Simulation summary

Task: estimate the DFT-r2SCAN result for Ti₂TaC₃ [No. 164].
Answer: G 217 GPa and elastic modulus (E) 520 GPa

Q: What does DFT-r2SCAN give for Cs₂LiPO₄ [No. 36]?
A: The G is 15 GPa and the elastic modulus (E) is 39 GPa.

Q: What does DFT-r2SCAN give for W₂CoNi₄ [No. 12]?
A: The G is 91 GPa and the elastic modulus (E) is 245 GPa.

Task: estimate the DFT-r2SCAN result for W4Fe5B6 [P4/mbm].
Answer: G 178 GPa and elastic modulus (E) 440 GPa

Q: What does DFT-r2SCAN give for Na2LiCa3Mg3Sb2AsTe3 [P31m]?
A: The G is 24 GPa and the elastic modulus (E) is 59 GPa.

Task: estimate the DFT-r2SCAN result for Hf₂B₂N [No. 166].
Answer: G 218 GPa and elastic modulus (E) 512 GPa

Q: What does DFT-r2SCAN give for ScAl₁₃N₁₄ [No. 143]?
A: The G is 121 GPa and the elastic modulus (E) is 303 GPa.

Task: estimate the DFT-r2SCAN result for Pd₂Be₃B [No. 194].
Answer: G 67 GPa and elastic modulus (E) 181 GPa

Task: estimate the r²SCAN+rVV10 result for Li8Ag4BiSb3 [P-43m].
Answer: G 23 GPa and elastic modulus (E) 60 GPa

Q: What does DFT-r2SCAN give for Hg₂Sb₂O₇ [No. 15]?
A: The G is 71 GPa and the elastic modulus (E) is 187 GPa.

Q: What does DFT-PBEsol give for KPt₃P [No. 99]?
A: The G is 57 GPa and the elastic modulus (E) is 152 GPa.

Task: estimate the DFT-r2SCAN result for TaBS [No. 164].
Answer: G 37 GPa and elastic modulus (E) 91 GPa

Task: estimate the DFT-r2SCAN result for Cs₂Sr₂SbAsO₆ [No. 147].
Answer: G 19 GPa and elastic modulus (E) 48 GPa

Q: What does r²SCAN+rVV10 give for LiTi₂Te₄ [No. 164]?
A: The G is 24 GPa and the elastic modulus (E) is 59 GPa.

Q: What does DFT-r2SCAN give for Cs₂RbCa₂VMo₂O₁₂ [No. 15]?
A: The G is 24 GPa and the elastic modulus (E) is 61 GPa.

Task: estimate the DFT-r2SCAN result for Pd₄CuH₂ [No. 12].
Answer: G 38 GPa and elastic modulus (E) 106 GPa

Task: estimate the DFT-r2SCAN result for TaOBr₃ [No. 136].
Answer: G 12 GPa and elastic modulus (E) 30 GPa

Task: estimate the DFT-r2SCAN result for Sr₄Ir₆O₁₉ [No. 197].
Answer: G 37 GPa and elastic modulus (E) 100 GPa

Task: estimate the DFT-r2SCAN result for CuAl₃Sb₂Te₂ [No. 115].
Answer: G 30 GPa and elastic modulus (E) 75 GPa

Q: What does r²SCAN+rVV10 give for NaCuAl₂Te₄ [No. 5]?
A: The G is 15 GPa and the elastic modulus (E) is 39 GPa.

Task: estimate the DFT-r2SCAN result for ordered Ta₀.₇₅Nb₀.₂₅C [No. 221].
Answer: G 226 GPa and elastic modulus (E) 554 GPa

Q: What does DFT-r2SCAN give for Ta₃Al [No. 223]?
A: The G is 38 GPa and the elastic modulus (E) is 107 GPa.

Task: estimate the r²SCAN+rVV10 result for InGeTe2 [P21/c].
Answer: G 7 GPa and elastic modulus (E) 19 GPa

Task: estimate the DFT-r2SCAN result for CeBiNSe2 [P4/nmm].
Answer: G 19 GPa and elastic modulus (E) 51 GPa

Task: estimate the DFT-r2SCAN result for MgCu6Zn5 [P-3m1].
Answer: G 38 GPa and elastic modulus (E) 103 GPa

Task: estimate the DFT-r2SCAN result for Mg₆NbO₈ [No. 67].
Answer: G 90 GPa and elastic modulus (E) 229 GPa

Q: What does DFT-r2SCAN give for Sr₄TiNb₃O₁₂ [No. 123]?
A: The G is 98 GPa and the elastic modulus (E) is 251 GPa.

Task: estimate the r²SCAN+rVV10 result for Mg₂ZnAs₂ [No. 43].
Answer: G 28 GPa and elastic modulus (E) 70 GPa

Task: estimate the r²SCAN+rVV10 result for Mg₅N₂S₂ [No. 164].
Answer: G 27 GPa and elastic modulus (E) 75 GPa

Task: estimate the r²SCAN+U result for K₃MoO₄ [No. 14].
Answer: G 10 GPa and elastic modulus (E) 28 GPa

Q: What does r²SCAN+D4 give for Sc₂HfH₆ [No. 164]?
A: The G is 73 GPa and the elastic modulus (E) is 183 GPa.

Task: estimate the DFT-PBEsol result for Na₃LaTa₄O₁₂ [No. 204].
Answer: G 95 GPa and elastic modulus (E) 235 GPa